Compound, Symmetry, Functional, Volume [Å³/atom]
ordered Zn₀.₇₅Cd₀.₂₅, "Pm3̄m, #221", MACE-MPA-0 (machine-learned potential), 17.0